Simulation summary

[PBEsol] Si4W3Zr in Pmm2, +1.5% [001]/[010] shear strain: density of states within about 0.2 eV of the Fermi level = 0.422 states/eV per atom, energy relative to the unstrained cell = 1.498 meV/atom, shear stress = 2.087 GPa
[PBE] VSSe in P-6m2, +2% biaxial strain in the (0001) plane, other dimensions held: density of states within about 0.2 eV of the Fermi level = 0.474 states/eV per atom, spin polarisation near the Fermi level = -37.35 %, largest spin moment on one atom = 0.734 μB
[r2SCAN] TiNbN2 in P4/mmm, -0.5% uniaxial strain along [001]: density of states within about 0.2 eV of the Fermi level = 0.419 states/eV per atom, mean Fermi velocity = 8.571 10⁵ m/s
[PBEsol] β-tin Ge in I41/amd: density of states within about 0.2 eV of the Fermi level = 0.390 states/eV per atom, mean Fermi velocity = 13.68 10⁵ m/s, shear modulus (Hill average) = 40.94 GPa, Young's modulus (Hill average) = 104.7 GPa, energy relative to the Cmcm structure = 73.69 meV/atom, Poisson's ratio (Hill average) = 0.279 [experiment: Ge (Fd-3m): shear modulus = 55.7 GPa (isotropic average), Young's modulus = 138 GPa, Poisson's ratio = 0.27 (298 K)]
[r2SCAN+SOC] Cu2Pb2Th in P4/nmm, in the unit cell of ThCu2Sn2: density of states within about 0.2 eV of the Fermi level = 0.218 states/eV per atom
[PBE] N3Nb2Zr in Immm, (100) biaxial strain, ε∥ = +2.4%, ε⊥ = 0: density of states within about 0.2 eV of the Fermi level = 0.396 states/eV per atom, energy relative to the unstrained cell = 24.96 meV/atom, mean in-plane stress, positive in tension = 14.29 GPa
[PBEsol] FeIr2Ni in P-6m2 (remark: doubtful): density of states within about 0.2 eV of the Fermi level = 1.070 states/eV per atom
[PBE+D3(BJ)] AsNPSb in P3m1: density of states within about 0.2 eV of the Fermi level = 0.318 states/eV per atom, mean Fermi velocity = 5.275 10⁵ m/s
[PBEsol] antiperovskite CInLa3: density of states within about 0.2 eV of the Fermi level = 0.736 states/eV per atom
[r2SCAN] Li2ScTa in Pmm2, -0.75% axial strain in the [100] direction (remark: doubtful: the average over energy may be far from the value at the Fermi level itself, and can even change the other way): density of states within about 0.2 eV of the Fermi level = 0.696 states/eV per atom
[WC] PdTe2 in P-3m1, in the unit cell of NiTe2: density of states within about 0.2 eV of the Fermi level = 0.483 states/eV per atom
[LDA] AgInO2 in P4/mmm (remark: doubtful): density of states within about 0.2 eV of the Fermi level = 0.296 states/eV per atom